Simulation summary

tetragonal BVO4 in I-4, +0.8% uniaxial strain along [110] by vdW-DF (remark: doubtful) -> electron effective mass 2.82 electron masses
CdI2-type MgI2, +2.4% biaxial strain in the (0001) plane by PBE+D3 (remark: doubtful) -> electron effective mass 0.50 electron masses
monoclinic GaAlSb2 in Cm by PBE (remark: doubtful) -> electron effective mass 0.14 electron masses
tetragonal Ba4PbTi5O15 in P4/mmm, -0.5% uniaxial strain along [110] by r2SCAN -> electron effective mass 0.66 electron masses
Zn2SiO4 in I-42d, +1.5% biaxial strain in the (001) plane by PBE -> electron effective mass 0.33 electron masses
trigonal In3Ga2AlN6 in P3m1, +1.5% shear strain between [11-20] and [1-100] by PBEsol (remark: doubtful: the differences between the cells may be largely numerical noise or rounding) -> electron effective mass 0.08 electron masses
orthorhombic SnSi5 in Imm2, at 1 GPa by optB86b-vdW (remark: doubtful) -> electron effective mass 0.27 electron masses
tetragonal Ga2Al3N5 in I-4m2, at 6 GPa by PBE -> electron effective mass 0.26 electron masses